DFT results

| formula | space group | functional | mean distance from Hf to its 8 nearest neighbours [Å] | mean distance from Zr to its 8 nearest neighbours [Å] |
|---|---|---|---|---|
| HfZrNiGeSi | Cm, No. 8 | r²SCAN | 2.832 | 2.835 |